Calculated properties

crystal & symmetry & system & theory & result \\
\hline
GeC & Cm & -1.2% uniaxial strain along [010] & DFT-PBEsol & unit-cell parameter a 10.13 Å; length of lattice vector b 2.901 Å; lattice constant c 6.906 Å; ρ 5.766 g cm⁻³; ⟨d$_{NN}$⟩ 1.847 Å; distance from germanium to the closest atom in its first coordination shell 1.928 Å \\
double perovskite Cs$_2$AgInF$_6$ & Fm$\bar{3}$m & - & DFT-r2SCAN & calculated band gap 2.63 eV \\